- rearranged form of bare C54-TiSi2(001), after adsorbing 7.7 N per nm², A = 1.57 nm² per surface cell: r2SCAN+rVV10 (remark: a rebuilt layer, which a real surface needn't reach; from a provisional projection) average N–Ti ICOHP of added N atoms bonded to 2 Si and 1 Ti -4.01 eV, mean N-Ti bond order ICOBI for added N bonded to 2 Si and 1 Ti 0.70, mean nitrogen–silicon ICOHP for newly added nitrogen bonded to 2 silicon and 1 titanium -8.39 eV, mean nitrogen–silicon bond order ICOBI for newly added nitrogen bonded to 2 silicon and 1 titanium 0.84